We ran DFT-PBEsol on InGa4N5 [R3m] (+1.5% biaxial strain in the (0001) plane) and found that its electron effective mass is 0.09 mₑ. We ran DFT-PBE on brookite (TiO2) and found that its electron effective mass is 1.81 mₑ. In experiments on TiO2 (anatase, I41/amd), the electron mass is 1 m_e (smallest effective mass, slightly oxygen-deficient). When C2 K2 Pt1 [P-3m1, no. 164] (uniaxial strain ε = +3% along [11-20]) is calculated with PW91+SOC (remark: doubtful), the electron effective mass is 0.25 mₑ. We ran r2SCAN+D3(BJ) on alpha-Bi2SeO5 ((100) in-plane biaxial strain of -4.5%, no out-of-plane cell relaxation) and found that its electron effective mass is 0.70 mₑ. We ran WC on Ge1 P1 Se3 [C2/m, no. 12] (with the lattice vectors of SnPSe3) and found that its electron effective mass is 0.22 mₑ. When Ge5SiN8 [R-3m] is calculated with revPBE, the electron effective mass is 0.40 mₑ. When MgSnN2 [I-42d] is calculated with GLLB-SC, the electron effective mass is 0.20 mₑ. We ran DFT-PBE on Cl1 H2 Li1 O1 [Cmcm, no. 63] and found that its electron effective mass is 0.47 mₑ. When Mg2CdWSe6 [Imm2] is calculated with TPSS (remark: doubtful: the gap is so narrow that the bands may be inverted), the electron effective mass is 0.30 mₑ. We ran DFT-r2SCAN on Ga3Al3As5Sb [Cm] (+2% biaxial strain in the (001) plane) and found that its electron effective mass is 0.11 mₑ. We ran DFT-PBE on B3 Ga2 In1 N6 [P3m1, no. 156] and found that its electron effective mass is 0.43 mₑ. We ran DFT-r2SCAN on Li2SnF6 [P-31m] (+0.5% uniaxial strain along [11-20]) and found that its electron effective mass is 0.79 mₑ. We ran DFT-PBE on Al2 La1 Lu1 O6 [Imm2, no. 44] ((100) in-plane biaxial strain of -1.5%, no out-of-plane cell relaxation) and found that its electron effective mass is 0.75 mₑ. When Au1 S1 Sc1 Se1 [R3m, no. 160] is calculated with DFT-PBE (remark: doubtful), the electron effective mass is 0.44 mₑ. We ran DFT-PBE on Hf2 N2 S1 [P63/mmc, no. 194] and found that its electron effective mass is 0.44 mₑ. We ran DFT-PBE on Al2 La1 O6 Sc1 [P-3m1, no. 164] (under biaxial strain of +1% in the (10-10) plane) and found that its electron effective mass is 0.41 mₑ.